According to r²SCAN ΔSCF, the metal atom (of those within 4 Å) whose 1s level changes most at interstitial H (charge +1) in Ga2O3 in the amorphous state (remark: not checked against measurements; a learned potential made the glass; some sites include a lasting rearrangement of the glass) has a 1σ width of the Ga 2p core-level shift (CLS) distribution for the 31 sites where that species is Ga of 0.31 eV.